Calculated properties

AlCrO₃ (space group No. 148), neutral V_{Al}, Al-rich | r²SCAN | E_f 9.5 eV
(0001) LiTaO₂ surface (space group No. 194) | r²SCAN (remark: may be polar) | surface energy 2.2 J/m^2
SrGa₄O₇ (space group No. 15) | r2SCAN+rVV10 | net spin moment 0.0 μB/atom
(201̄) Cu₅Sn₂Te₇ surface (space group No. 5) | RPBE | surface energy 0.2 J/m^2
NiCu8 (space group P-3m1), (01-13) surface | r²SCAN | surface energy 1.6 J/m^2
alpha-Nb₂C (space group No. 62) | r²SCAN | density ρ 7.78 g/cm³ | energy relative to competing phases -65 meV/atom | cohesive energy per atom 7.42 eV per atom | electronic density of states at the Fermi level N(EF) 0.20 per eV per atom; vs expt.: Nb2C (Fe2N type, P63/mmc): density 7800 kg/m³; Nb2C (hexagonal, P63/mmc): cohesive energy 8.1 eV per atom (atomization energy from thermochemical data at 298 K)
GeC₆P₂H₁₈Cl₄ (space group No. 14) | r2SCAN+rVV10 | volume per atom 11 Å³ per atom
GaSiO3 (space group C2/c) | DD-RSH-CAM with spin-orbit coupling | calculated band gap Eg 5.2 eV
LiSH (space group No. 54) | HSE06 | calculated band gap Eg 4.6 eV
NaBa₄Sb₃O₁₂ (space group No. 229) | r2SCAN+rVV10 | density ρ 6.64 g/cm³ | energy relative to competing phases -70 meV/atom | cohesive energy per atom 5.08 eV per atom; vs expt.: density 6.65 g/cm³ (cubic)
ScPuO₄ (space group No. 166) | r²SCAN | flatness of the Wulff construction 1 | energy of formation of a 5 nm nanocrystal -3.293 eV per atom
Sr3PdAs2 (space group Pnma) | HSE06 | calculated lowest direct bandgap 0.59 eV
CePt₂Au₃ (space group No. 191) | r²SCAN | volume per atom 20 Å³ per atom
(102) BeGa₂S₄ surface (space group No. 82) | PBEsol | surface energy 0.7 J/m^2
Cu₂HgGeSeS₃ (space group No. 8) | the study of doping limits (r2SCAN, against HSE06's band edges) | n-type pinning energy below the CBM 0.14 eV | E_pin(p-type) − E_VBM 0.17 eV | larger of the n-type and p-type doping limits 0.17 eV
cubic perovskite SrSiO₃, B_{Si} | the study of a defect (r2SCAN, against HSE06's band edges, with one trapped carrier's self-interaction removed) | defect formation energy for a midgap Fermi level, minimized over the allowed atomic chemical potentials 1.27 eV
MgHg4S5 (space group I-4m2), interstitial As | the study of a defect (r2SCAN+rVV10, against HSE06's band edges) | defect formation energy for a midgap Fermi level, minimized over the allowed atomic chemical potentials 1.03 eV | interstitial formation energy at mid-gap (elemental reference) 1.03 eV
AgCuZrTe3 (space group C2/m) | the study of doping limits (r2SCAN, against HSE06's band edges) | E_pin(p-type) − E_VBM -0.04 eV | n-type pinning energy below the CBM 0.15 eV
Bi₃AsS₆ (space group No. 2), no spin | r2SCAN+rVV10 | density ρ 5.76 g/cm³ | cohesive energy per atom 3.26 eV per atom
TaNi₅Cu₂ (space group No. 139) | r²SCAN | E_form -0.1 eV per atom
InRhO₃ (space group No. 14) | r²SCAN | net spin moment 0.0 μB/atom
LaHBr (space group R-3m) | r2SCAN+D4 | density ρ 4.97 g/cm³ | energy relative to competing phases -44 meV/atom | electronic density of states at the Fermi level N(EF) 0.15 per eV per atom
Ba₂HfO₄ (space group No. 139) | G0W0 with the Bethe-Salpeter equation (from r2SCAN) (remark: estimated for the indirect exciton, with the direct one at 5.17 eV) | calculated G0W0+BSE optical gap 4.97 eV
ZrGeO4 (space group I41/a) | G₀W₀@r2SCAN | calculated G₀W₀ gap 6.34 eV
DyFeO₃ orthoferrite, neutral V_{O}, O-rich | r2SCAN+U | E_f 5.0 eV
Mg2CdSeS2 (space group Cmc21), (310) surface | r2SCAN+rVV10 | surface energy 0.6 J/m^2
(211) Hf₄NiIr surface (space group No. 97) | r²SCAN | surface energy 2.0 J/m^2
Mn4Fe3In2 (space group P-1), (01-1) surface | r²SCAN | work function 4.0 eV
MnIn₇As₈S₃₂ (space group No. 82) | r2SCAN+rVV10 (remark: the magnetic order is undecided) | net spin moment 0.1 μB/atom
FeCo₄Ni₄ (space group No. 139) | r²SCAN | maximum atomic magnetic moment μ_max 3.01 Bohr magnetons | magnetization 1.55 T | magnitude of the spin polarization at the Fermi level 74 % | energy advantage of parallel spin alignment over the best alternative arrangement 95 meV per magnetic atom
(001) Sc₁₀C₃Sb₄ surface (space group No. 139) | r²SCAN | work function 3.0 eV
Pb₈RhGe₇F₄₈ (space group No. 2) | PBE0 | volume per atom 17 Å³ per atom